First-principles data

With HSE06+D3, we obtain for C2H10BN in P21/c a shortest distance from C to its first shell of neighbours of 1.086 Å and a longest distance from C to its first shell of neighbours of 1.090 Å.

With HSE06+D3, we obtain for C6H2F4O2 in P21/c a shortest distance from C to its first shell of neighbours of 1.339 Å and a longest distance from C to its first shell of neighbours of 1.386 Å.

Calculations on Ge5Si4C3 in Pm with r²SCAN yield a shortest distance from C to its first shell of neighbours of 1.588 Å and a longest distance from C to its first shell of neighbours of 2.102 Å.

Calculations on Ti6C3N2 in C2/m with r²SCAN yield a shortest distance from C to its first shell of neighbours of 2.033 Å and a longest distance from C to its first shell of neighbours of 2.191 Å.